Crystal & Method & Remark & ΔG_ads (harmonic approximation, 200 °C, 10 Pa) [eV] & ΔG_ads (harmonic approximation, 300 °C, 10 Pa) [eV] & ΔG_ads (harmonic approximation, 400 °C, 10 Pa) [eV] \\
\hline
C2H4 adsorbed on Al/Cu-terminated η2-CuAl(001) (axes b < c < a) & rev-vdW-DF2 & this method missed its lab check on binding energies & -0.15 & 0.10 & 0.35 \\